third intermediate in the aqueous cleavage of the Ti-N bond of Ti(NH2)3-NHTi(NH2)3 (a cluster model of a nitrogen-rich nitride of Ti) by H2O2 (keeping its O-O bond), 3 further explicit waters, etchant at 1 mol/L, a path on which the metal first binds the new group; at this point: with the bond whole and a new group other than water on the metal by ωB97M-V/SMD//B3LYP-D4 → Wiberg bond order (WBO) of the titanium–nitrogen bond to the leaving group 0.41, IAO atomic charge at the Ti centre 1.27 e, IAO partial charge of the leaving nitrogen atom -0.92 e